Simulation summary

MgV2Se4 [C2/m] | SevenNet-l3i5 (machine-learned potential) (remark: without LO-TO splitting) | highest optical phonon frequency at Γ: 299 1/cm